Computed values

gallium antimonide [F-43m], Na_i at a (110) anti-phase boundary (APB), defect charge of +1 by r²SCAN (VASP) → Q_Bader(Na), lowest-energy fault site 0.8 e, d_min(Na–Ga) at the minimum-energy site in the fault 2.756 Å, Q_Bader(Na), far from the fault 0.8 e, smallest sodium–gallium separation well away from the fault 2.796 Å
O at an interstitial site in amorphous In-Zn oxide (In:Zn = 1:1 at. ratio), at a site where it rests at charge 0 as a peroxide ion, with O bonded to Zn at 2.01 Å, Zn at 2.09 Å, In at 2.22 Å, and O bonded to In at 2.15 Å, In at 2.46 Å by r²SCAN (remark: a learned potential made the glass; not checked against measurements, and a related check on crystals missed; the RPA puts such levels lower in energy; one site in one model) → transition level ε(0/2-) measured down from the CBM 0.64 eV
N-covered Al(110) at a coverage of 6.7 N atoms/nm², starting from the clean surface, reaction N(g) → N(surface), cell area 0.90 nm² by RPBE//r²SCAN+rVV10 (remark: r2SCAN+rVV10 missed its lab check; a rebuilt layer, which a real surface needn't reach) → mean differential reaction energy over the range from zero to this coverage -6.24 eV
amorphous indium gallium oxide with In:Ga = 2:1 by r²SCAN (remark: a learned potential made the glass; this method's gaps are too narrow, to judge by measurements; larger cells give narrower gaps) → computed E_g with tail states 1.44 eV
CHC adlayer on the Ni/Si-terminated NiSi(111) surface, A = 1.16 nm² by optB88-vdW//rev-vdW-DF2 (remark: not checked against measurements; the surface itself rearranges; lies above a mixture of thinner and denser layers in rev-vdW-DF2) → average formation energy per adsorbate at a coverage of 7.8 nm⁻², relative to gas-phase CH4 and H2 3.43 eV
gas-phase dissociative ionization e⁻ + Hdmpd → CH3CCHC(CH2)CH3⁺ (rearranged) + CH3 + 2 e⁻, parent molecule: 2,4-dimethyl-1,3-pentadiene by ωB97M-V//ωB97X-D3(BJ) → thermodynamic threshold energy at 0 K 9.89 eV
gas-phase dissociative ionization e⁻ + HfCpH2 → HfCpH⁺ + H + 2 e⁻ by B2GP-PLYP-D3(BJ)//ωB97X-D3(BJ) (remark: not checked against measurements) → thermodynamic threshold energy at 0 K 9.23 eV
non-crystalline InGaZnO4 formed by cooling at 270 kelvin per picosecond, O atom (bonded to 2 Ga and 1 Zn; 3.29 Å from the defect) at an O vacancy (charge 0; the missing O was bonded to 1 In and 3 Zn; nearest metals In at 1.4 Å, Zn at 1.7 Å, Zn at 2.1 Å, Zn at 2.4 Å and Ga at 3.7 Å) by LAK on r²SCAN geometries (remark: such values missed their lab check; a learned potential made the glass) → ¹⁷O quadrupolar coupling constant C_Q 4.83 MHz
glassy phosphosilicate network of composition Si32P4O74 with 0.125 P atoms per Si, reaction P-O + H2 → P-H + H-O of one molecule with one P-O bond, attack on P in one PO4 unit, breaking a representative 1.57 Å bond to the O that bridges 1 P and 1 Si at 153° by r²SCAN on r²SCAN+rVV10 geometries (remark: the same calculation in r2SCAN+rVV10 missed its lab check on reaction energies; the glass is a bond-switching model) → E(product) − E(empty glass) − E(free molecule) 0.47 eV
the gas-phase reaction GeMe3(iPr) → GeMe3 + iPr by PBE0-D3(BJ) → Ge-C bond length to the leaving ligand in the reactant 1.971 Å, sum of Wiberg-Mayer bond orders to the leaving ligand 0.86, relaxed force constant of the cleaved bond, before cleavage 240 N/m, net charge on the dissociating ligand in the undissociated reactant from Bader analysis -0.38 e, D_e (frozen fragment geometries) 342 kJ mol⁻¹
one Rh atom on defect-free freestanding single-layer 1T-PtSe2, adatom at its adsorption site, supercell with 48 sheet atoms by r²SCAN+rVV10 → top filled electronic level, measured from the vacuum level on the side where the atom sits -4.80 eV, E_LUMO vs. vacuum level on the side with the atom -4.59 eV
gas-phase DEA reaction CHCl + e⁻ → CCl⁻ + H by r²SCAN-D4//ωB97X-D3(BJ) (remark: not checked against measurements; a ground state's spin is unsure) → thermodynamic threshold energy at 0 K 1.99 eV
amorphous phase of In-Ga-Zn-O with 3:1:2 cation stoichiometry, Ga atom (bonded to 4 O; 3.40 Å from the defect) at interstitial H (charge -1; as H on metal; nearest metals Zn at 1.6 Å, Zn at 1.7 Å, Ga at 3.1 Å, In at 3.3 Å and In at 3.3 Å) by HSE06 on r²SCAN geometries (remark: such values missed their lab check; a learned potential made the glass; usually not the lowest form at this charge) → ⁷¹Ga NMR quadrupolar coupling parameter C_Q 11.2 MHz
the reaction Ti(N(CH3)2)2Cl2(g) + 4 SiHCl3(g) → TiSi2(s) + 2 SiCl4(g) + 2 CH3NCH2(g) + 6 HCl(g) by optB88-vdW//rev-vdW-DF2 (remark: this method missed its lab check, putting depositions too far uphill) → reaction energy without zero-point or thermal corrections 8.14 eV, reaction free energy at 200 °C with each gas at 1 bar 4.74 eV, reaction free energy at 300 °C with each gas at 1 bar 4.12 eV, reaction free energy at 400 °C with each gas at 1 bar 3.50 eV
amorphous SiO2 with 4.1 OH/nm², MoCl5 adsorbed on a full inhibitor layer of butyl(dimethylamino)dimethylsilane (bound by SiMe2(nBu)(NMe2) + H* → SiC6H15* + C2H7N; 2.1 per nm²), supercell area of 1.45 nm² by rev-vdW-DF2//r²SCAN+rVV10 (remark: not checked against measurements; one patch of a glass that a learned potential made; the slab has a lower form) → non-dissociative adsorption energy (negative if bound) -0.61 eV
reaction Al(CH3)(Cp)* → Al(Cp)* + CH3* on Al-terminated γ-TiAl(110) by RPBE//rev-vdW-DF2 (remark: this method puts whole depositions too far uphill) → reaction energy with each species adsorbed separately -0.24 eV